With r2SCAN+rVV10, we obtain for the band of the antisymmetric C-H stretch of CH3 bonded to N (the lower in wavenumber of 2 such; 7 modes per cell) at the reacting site after the step Mg-O-H* + Hf(NMe2)4 → Mg-O-Hf(NMe2)3* + HNMe2 (earlier: MgCp2 binds at O-H and loses Cp as CpH, then H2O replaces the grafted group's Cp with OH, releasing CpH) on (101) surface of α-cristobalite SiO2 with 4.9 Q³ silanols/nm² (1.6 nm² supercell) (remark: not checked against measurements; the product may have lower forms) an IR intensity per cell with the field normal to the surface of 77 km/mol.

With r2SCAN+rVV10, we obtain for the band of the bend of OH bonded to two Hf (the 2nd highest in wavenumber of 4 such; one mode per cell) at the reacting site before the step O-H* + HfCl4 → O-HfCl3* + HCl on amorphous HfO2 with 6.7 OH per nm² (1.2 nm² cell) (remark: not checked against measurements; one small patch, and a learned potential made the glass) an IR intensity per cell with the field normal to the surface of 6.6 km/mol.

Calculations on the band of the wag of CH2 bonded to two C (mixed with the C-C stretch of CH2 bonded to two C; C-C stretch of CH bonded to two C and Ru; the lower in wavenumber of 2 such; one mode per cell) at the reacting site after the step Ru(chd)(CO)3 → Ru(chd)(CO)2* + CO (chd = 1,3-cyclohexadiene) on (0001) face of beta-Si3N4 carrying 6.0 NH2 sites and 6.0 NH sites per nm² (1.5 nm² supercell) with GGA-PBEsol (remark: not checked against measurements; the product may have lower forms) yield an IR intensity per cell with the field normal to the surface of 0.9 km/mol.

With GGA-PBEsol, we obtain for the band of the Al-Cl stretch of Cl bonded to Al (mixed with the Zn-O stretch of O bonded to Al and two Zn; one mode per cell) at the reacting site after the step O-H* + O-AlCl2* → (O)2AlCl* + HCl (earlier: AlCl3 monomer binds at O-H and loses Cl as HCl) on amorphous InGaZnO4 with 6.9 OH per nm² (1.2 nm² cell) (remark: not checked against measurements; one small patch, and a learned potential made the glass; other bonds also changed, which the equation doesn't show; the product may have lower forms; less sure, as it couples to atoms that were held; rough, from few k-points) a total in-plane IR intensity per cell (both components added) of 28 km/mol.

With r2SCAN+rVV10, we obtain for the band of the rock of CH3 bonded to Si (mixed with the antisymmetric Si-C stretch of CH3 bonded to Si; the lower in wavenumber of 2 such; 2 modes per cell) at the reacting site after the step Si-H* + SiMe3(NMe2) → Si-SiMe3* + HNMe2 on Si(111), with one H on each top Si atom (1.2 nm² cell) (remark: not checked against measurements; the product may have lower forms) an IR intensity per cell with the field normal to the surface of 0.0 km/mol.

With GGA-PBEsol, we obtain for the band of the antisymmetric C-H stretch of CH3 bonded to three Mo (the lower in wavenumber of 2 such; one mode per cell) at the reacting site after the step NMe2* → NMe* + CH3* (earlier: NMe2 is adsorbed alone) on bare Mo(110) surface (1.1 nm² supercell) (remark: not checked against measurements; the product may have lower forms) an IR intensity per cell with the field normal to the surface of 0.0 km/mol.

With rev-vdW-DF2, we obtain for the band of the Al-N stretch of NH bonded to Al and Hf (mixed with the bend of NH bonded to Al and Hf; twist of NH2 bonded to Al and Hf; one mode per cell) at the reacting site before the step N-H* + N-Hf(NH2)3* → (N)2Hf(NH2)2* + NH3 (earlier: HfCl4 binds at N-H and loses Cl as HCl, then NH3 replaces the grafted group's Cl with NH2, releasing HCl (three times)) on AlN(10-10) fully covered with Al–NH2 and N–H groups (one adsorbate per top-layer Al or N) (0.9 nm² supercell) (remark: not checked against measurements) an IR intensity per cell with the field normal to the surface of 47 km/mol.

With GGA-PBEsol, we obtain for the band of the skeletal bend at Mo bonded to Cl, two O and S (one mode per cell) at the reacting site after the step S-H* + MoO2Cl2 → S-MoO2Cl* + HCl on sphalerite-type ZnS(110) with a 2:1 mix of molecular and dissociated (SH + H) H2S, totaling one molecule per surface Zn (1.2 nm² supercell) (remark: not checked against measurements; the product may have lower forms; rough, from few k-points) a total in-plane IR intensity per cell (both components added) of 1.5 km/mol.

With rev-vdW-DF2, we obtain for the band of the skeletal bend at CH bonded to two C and Ru (the higher in wavenumber of 2 such; one mode per cell) at the reacting site after the step Ru(EtCp)2 → C14H17Ru* + H* (Ru(EtCp)2 dissociates at a C-H bond of an ethyl's CH3) on bare Ir(111) (1.0 nm² cell) (remark: not checked against measurements; the product may have lower forms) an IR intensity per cell with the field normal to the surface of 0.1 km/mol.

With GGA-PBEsol, we obtain for the band of the torsion of CH3 bonded to N (the lower in wavenumber of 2 such; 4 modes per cell) at the reacting site after the step Hf(NMe2)4 → Hf(NMe2)3* + NMe2* on bare Ru(0001) surface (1.0 nm² supercell) (remark: not checked against measurements; the product may have lower forms) an IR intensity per cell with the field normal to the surface of 0.3 km/mol.

With rev-vdW-DF2, we obtain for the band of the bend of OH bonded to Hf (one mode per cell) at the reacting site after the step O-H* + O-Hf(OH)3* → (O)2Hf(OH)2* + H2O (earlier: HfCl4 binds at O-H and loses Cl as HCl, then H2O replaces the grafted group's Cl with OH, releasing HCl (three times)) on hydroxylated α-Al2O3(0001) with a bridging OH density of 15.3 nm⁻² (1.4 nm² supercell) (remark: not checked against measurements; the product may have lower forms) an IR intensity per cell with the field normal to the surface of 23 km/mol.

Calculations on the band of the rock of BH2 bonded to two Ge (mixed with the twist of BH2 bonded to two Ge; one mode per cell) at the reacting site after the step B2H6(g) → BH3* + BH3(g) (at the two atoms of one dimer (bare Ge and bare Ge)) on otherwise hydrogen-saturated 2×1 germanium (001) surface (2.6 nm² supercell) with GGA-PBEsol (remark: not checked against measurements; the product may have lower forms; rough, from few k-points) yield a total in-plane IR intensity per cell (both components added) of 290 km/mol.

Calculations on the band of the antisymmetric Al-O stretch of O bonded to three Al (the lower in wavenumber of 2 such; one mode per cell) at the reacting site after the step MoO2Cl2 → MoOCl2* + O* on bare Al(111) surface (1.1 nm² supercell) with r2SCAN+rVV10 (remark: not checked against measurements; the product may have lower forms) yield an IR intensity per cell with the field normal to the surface of 0.0 km/mol.

With rev-vdW-DF2, we obtain for the band of the Ge-H stretch of GeH bonded to three Si (one mode per cell) at the reacting site after the step O-H* + SiMe3(NMe2) → O-SiMe3* + HNMe2 on Si0.5Ge0.5(100), with OH on each dimer's Si and H on its Ge, on alternate sides of the row (1.2 nm² supercell) (remark: not checked against measurements; one random arrangement of the alloy; the product may have lower forms) an IR intensity per cell with the field normal to the surface of 18 km/mol.